crystal; space group; theory; result
KNaAgP; P21/m; r2SCAN+rVV10; formation energy from the elements -0.4 eV per atom
TaVRu2Sb2; Pm; r2SCAN; "5s orbital population per Sb atom (occupied states) 1.5; occupied Sb 5s band centre relative to the VBM -10.17 eV; 5p orbital population per Sb atom (occupied states) 3.5; occupied Sb 5p band centre relative to the VBM -3.70 eV"
Ba4GaSi3; Pmm2; r2SCAN; "magnetization 0.019 T; spin polarization at the Fermi level -28 %"
Al2CrS4; P-1; r2SCAN; "average QTAIM atomic volume of Al 4.6 Å³; average QTAIM atomic volume of Cr 11.8 Å³; average QTAIM atomic volume of S 25.8 Å³"
Pd12Pt3Cu; P4/mmm; r2SCAN+SOC; "Cu orbital moment for magnetization along the c axis 0.010 Bohr magnetons; m_orb(Cu) for M ∥ a 0.009 Bohr magnetons"
Rh8Pt3; C2/m; r2SCAN; "4d orbital population per Rh atom (occupied states) 8.2; occupied Rh 4d band center relative to the Fermi level -3.02 eV; 5d orbital population per Pt atom (occupied states) 8.8; occupied Pt 5d band center relative to the Fermi level -4.01 eV"
La5Ag3; P63/mcm; r2SCAN; "interband contribution to ε_2 at 3 eV 6.3; interband contribution to ε_2 at 5 eV 3.2"
AgIn(SeO3)2; Pnma; r2SCAN; hole mass along the b-axis 2.0 m_e